DFT results

When intermetallic IrCo₂Ni₂ in P4/m (1 + 1 superlattice) is calculated with SevenNet-l3i5 (machine-learned potential), the E_f is 0.00 eV/atom.
We ran PBEsol on BeAl₂Te₄ (beryllium aluminum telluride) in I4̄ and found that its hole effective mass m_h* harmonically averaged over directions is 0.294 m₀.
We ran r2SCAN on Sr2AlInBi4 in P4/mmm (1 + 1 superlattice) (remark: doubtful: the k-mesh, or the interpolation on it, may be too coarse) and found that its electronic density of states near the Fermi level (within about 0.4 eV) is 0.474 states/eV per atom.
When ZnCdS₂ (zinc cadmium sulfide) in P4/mmm (3 + 3 superlattice) is calculated with PBEsol, the electronic density of states near the Fermi level (within about 0.4 eV) is 0.276 states/eV per atom.
When intermetallic Ta₂Mo₃W₃ in Pmmm (1 + 1 superlattice) is calculated with r2SCAN, the volume per atom is 16.2 Å³/atom.
When intermetallic Ta₆AgAu in P4/mmm (1 + 1 superlattice) is calculated with r2SCAN, the electronic density of states near the Fermi level (within about 0.4 eV) is 0.844 states/eV per atom.
When NbVTe4 in P-3m1 (1 + 1 superlattice) is calculated with LDA (VWN), the magnetization M is 0.12 μB per atom.
When VPdPt4 in C2/m is calculated with r2SCAN+SOC, the electronic density of states near the Fermi level (within about 0.4 eV) is 1.024 states/eV per atom.